DFT results

| Formula | Space group | System | Theory | Ionization potential [eV] |
|---|---|---|---|---|
| In2GaAs3 (indium gallium arsenide) | I-4m2 | (116)-oriented surface, In2GaAs3-terminated, with In2GaAs3 beneath, from the bulk band edges | r2SCAN+rVV10 | 5.0 |